| Crystal | System | Theory | Remark | (+4/+2) charge transition level above the VBM of amorphous Al2O3 [eV] |
|---|---|---|---|---|
| near-interfacial V_O defect containing 2 added H atoms, a-Al2O3 on a-SiO2 | 2.6 Å into the amorphous Al2O3 from interface 1 | r²SCAN | one site in one model; the passivant doesn't stay bonded at the defect; includes a wider rearrangement of the stack; an unsure charge correction; the same calculation in HSE06 missed its lab check | 0.80 |